Calculated properties

compound & symmetry & case & functional & remark & E$_{surf}$ [J m⁻²] \\
\hline
B2 Mn1 V1(010) surface & Amm2 & 4.5-Å-thick slab & PBEsol & doubtful & 4.23 \\